We ran r²SCAN on Hg$_{2}$Ge$_{2}$AsP$_{3}$ (space group C2) and found that its E$_{f}$ is 0.00 eV per atom.
We ran r²SCAN on Y$_{2}$Os$_{3}$Si (space group P6$_{3}$/mmc) and found that its E$_{f}$ is -0.43 eV per atom.
When Sc2PoS2 (space group Immm) is calculated with r²SCAN+rVV10, the E$_{f}$ is -1.81 eV per atom.
We ran r²SCAN on MnSiN$_{2}$ (manganese silicon nitride) (space group P4$_{1}$2$_{1}$2) and found that its E$_{f}$ is -1.00 eV per atom.